Calculated properties

RbYS2 in R-3m, +1% biaxial strain in the (11-20) plane | DFT-PBE | lowest optical phonon at the zone centre (negative if imaginary) 68.10 cm⁻¹
YbC₆ in P6₃/mmc, No. 194, -2.25% biaxial strain in the (0001) plane, other dimensions held | DFT-PBEsol | lowest optical phonon at the zone centre (negative if imaginary) 60.20 cm⁻¹
tin dioxide (SnO₂) in P6₃mc, No. 186, +4.5% biaxial strain in the (0001) plane, other dimensions held | PBE+D3(BJ) | lowest optical phonon at the zone centre (negative if imaginary) 37.35 cm⁻¹
AlScN₂ in P3̄m1, No. 164 | PET-OMAD-S (machine-learned potential) | lowest optical phonon at the zone centre (negative if imaginary) 121.7 cm⁻¹
Al3P2As in Imm2 | GFN1-xTB (tight binding) | lowest optical phonon at the zone centre (negative if imaginary) 88.17 cm⁻¹
molybdenum diselenide (MoSe₂), 2D sheet, +0.5% uniaxial strain along a shortest lattice vector | GFN1-xTB (tight binding) | lowest optical phonon at the zone centre (negative if imaginary) 139.5 cm⁻¹
chromium sulfide bromide (CrSBr) in Pmmn, No. 59 | vdW-DF-cx | lowest optical phonon at the zone centre (negative if imaginary) 70.88 cm⁻¹
hafnium disulfide (HfS₂), 2D sheet, on the lattice of PtS2 | DFT-r2SCAN | lowest optical phonon at the zone centre (negative if imaginary) 161.1 cm⁻¹
hafnium ditelluride (HfTe₂), 2D sheet, +2% biaxial strain in its plane | PET-OMat-S (machine-learned potential) | lowest optical phonon at the zone centre (negative if imaginary) 53.67 cm⁻¹
PtAsF, 2D sheet, +3% uniaxial strain in its plane, at right angles to a shortest lattice vector, other dimensions held | DFT (LDA) | lowest optical phonon at the zone centre (negative if imaginary) 182.7 cm⁻¹
sphalerite (zinc sulfide), +2% biaxial strain in the (111) plane | DFT-PBE | lowest optical phonon at the zone centre (negative if imaginary) 242.1 cm⁻¹ | mean electronic relative permittivity 5.965 | long-wavelength refractive index (mean over directions) 2.442 [measured: unstrained ZnS (zincblende, F-43m): electronic permittivity = 5; unstrained ZnS (β, cubic, F-43m): refractive index = 2.368 (single crystal, at 589 nm)]
Hg₂SeTe in P4̄m2, No. 115, on the lattice of Cd2SeTe | DFT-PBE | lowest optical phonon at the zone centre (negative if imaginary) 11.71 cm⁻¹